Computed values

Q: What does EAM (force field) give for CoAgCu2 in C2/m (+2% biaxial strain in the (001) plane)?
A: The volume is 13.4 Å³ per atom.

Q: What does GGA-PBEsol give for Tc2Al in I4/mmm (-1.5% uniaxial strain along [001])?
A: The mean transverse strain is 0.551 %.

Task: estimate the r²SCAN result for Ni6TlAlN2 in P4/mmm (+0.75% biaxial strain in the (001) plane).
Answer: density of states within about 0.2 eV of the Fermi level 0.461 states/eV per atom, energy relative to the unstrained cell 1.191 meV/atom and mean in-plane stress, positive in tension 2.278 GPa

Q: What does DFT-LDA give for Pb2HfTiO6 in R3m?
A: The mean electron mass is 1.19 electron masses.